Calculated properties

MgO (magnesium oxide), Li–N complex (Li_Mg–N_O), most stable geometry for each charge state / DD-r2SCAN (remark: the supercell may bias an open shell's anisotropy; not checked against measurements) / min. slope of formation energy vs. (001) biaxial tensile strain across orientational variants of the defect, q = -1, EF = VBM: -61 meV/% / maximum dE_f/dε over defect orientations for biaxial tensile strain in the (001) plane, q = -1, EF at the VBM: -50 meV/% / strain derivative of the defect formation energy for uniaxial stress along [110] (tensile strain positive), charge state -1, EF at the VBM, minimum over defect orientations: -28 meV/% / upper limit over orientations of the formation energy vs. tensile strain slope, uniaxial stress along [110], charge -1, Fermi energy at the valence band edge: -23 meV/%
low quartz (silica), Hf–Na complex (Hf_Si–Naᵢ), spin-polarized, total moment 0 μB at charge state +1 and 1 μB at charge state 0 / HISS (remark: one charge is never the lowest (negative U); this method missed its lab check) / E(0/+1) - E_VBM: 7.62 eV / E_CBM - E(0/+1): 1.35 eV
amorphous In-Zn oxide (In:Zn = 1:5), Zn atom (neighbours O at 1.92, 2.01 and 2.03 Å; H at 1.66 Å; nearest metal Zn at 2.94 Å; 1.66 Å from the defect) at interstitial H (charge -1; as H on metal; nearest metals Zn at 1.7 Å, Zn at 1.8 Å, Zn at 2.2 Å, Zn at 2.7 Å and Zn at 2.7 Å) / r2SCAN ΔSCF (remark: not checked against measurements; a learned potential made the glass; usually not the lowest form at this charge; without the cell's charged background, about 0.2 eV higher per unit of positive charge) / Zn 2p binding energy relative to the average for zinc in the defect-free film: 0.04 eV
(0001)-oriented wurtzite-phase ZnO, surface-hydroxylated to 5.6 bridging OH groups/nm², surface O atom (bonded to Zn, and to Ga of the adsorbate; accepting an H bond from O; 0.6 Å above the adsorbate-free surface's top heavy atom) beside the adsorbed product of the step O-H* + Ga(NMe2)3 → O-Ga(NMe2)2* + HNMe2, coverage 0.92 × 10¹⁴ cm⁻² / r2SCAN on r2SCAN+rVV10 geometries (remark: the slab has an unscreened polarization field; the product may have lower forms) / Bader charge on O in the ground state: -1.28 e / Bader charge of O with the core hole (hole charge included): -0.77 e
zircon (ZrSiO₄), N–vacancy complex (N_O–V_O), charge 0, spin 1/2, about Cs symmetry, nucleus: Si with 2 O at 1.63 Å and 1 N at 1.64 Å, with the most spin / HSE06 (remark: this charge is never the stable one; the isotropic part lacks core polarization) / smallest-magnitude principal value of the ²⁹Si hyperfine tensor: -230 MHz / middle principal silicon-29 HFC value by magnitude: -231 MHz / largest-magnitude principal component of A(²⁹Si): -337 MHz
cubic indium oxide, interstitial Si, defects of charge +4 at 1 × 10²⁰ cm⁻³, no scattering by free electrons or holes / PBEsol (partly with r2SCAN force constants) + T-matrix and Boltzmann transport (remark: the same calculation in r2SCAN missed its lab check on dopants that give free carriers; the defect's scattering is probably a little low) / lattice thermal conductivity reduction at 300 K: 37 % / additional thermal resistivity at 300 K: 46 m K/kW
a-Ga₂O₃, one Ne atom, static, min.-energy site, 1 cell, d(center–nearest atom) = 2.24 Å in pristine glass, min. contact d(Ne···O) = 2.43 Å / r2SCAN+rVV10 (remark: a learned potential made the glass) / Ne Bader charge: -0.04 e / largest single-atom displacement of the glass network: 0.27 Å / glass strain energy: 0.13 eV
pristine (111) facet of Ir, ordered monolayer of the sulfonic acid C18H38O3S (R-SO3H → RSO3* + ½ H2, R = octadecyl), areal density 4.49 nm⁻², 2-molecule supercell / rev-vdW-DF2 (remark: not checked against measurements) / substrate work function before coating: 5.79 eV
InGaZnO₄ (IGZO) in No. 10, Hf–Li complex (Hf_In–Li_Zn), Ga and Zn ordered in rows, charge +1, spin 1/2, on the In site with 6 O at a mean 2.19 Å, about C1 symmetry, nucleus: O with 2 Ga at 1.91 to 2.11 Å and 2 Zn at 1.98 to 2.02 Å, 2.67 Å from the atom with the most spin / HSE06 / ¹⁷O principal hyperfine coupling constant (smallest in magnitude): 1.64 MHz / principal component of A(¹⁷O) with the second-largest magnitude: 1.74 MHz / oxygen-17 hyperfine interaction tensor eigenvalue farthest from zero: -23.8 MHz / core spin-polarisation contribution to A_iso(¹⁷O): 6.95 MHz
CuAu-I ordered GaInAs₂ in No. 115, Si–vacancy complex (Si_In–V_Ga), In and Ga in alternate (001) planes (the real alloy is mostly random), charge -2, C1 symmetry, local vibrational mode: the 2nd highest of 3 / r2SCAN / change in harmonic wavenumber when the defect's silicon-28 atom is replaced by silicon-30: -9.3 1/cm
gaseous CHCl2Br, name: bromodichloromethane / binary-encounter-Bethe (BEB) theory on G0W0 levels//ωB97X-D3(BJ) (remark: not checked against measurements) / electron energy at the ionization cross section maximum: 68 eV
amorphous InGaO_x (In/Ga = 1/5), O atom (bonded to 1 In and 2 Ga; 3.97 Å from the defect) at an O vacancy holding one H (charge -1; as H on metal; the missing O was bonded to 3 Ga; nearest metals Ga at 1.6 Å, Ga at 1.8 Å, Ga at 2.5 Å, Ga at 3.4 Å and Ga at 3.6 Å) / LAK on r2SCAN geometries (remark: such values missed their lab check; a learned potential made the glass; metals trap two of the electrons, and in HSE06 such forms are almost never as stable as charge +1) / ¹⁷O QCC (C_Q): 5.58 MHz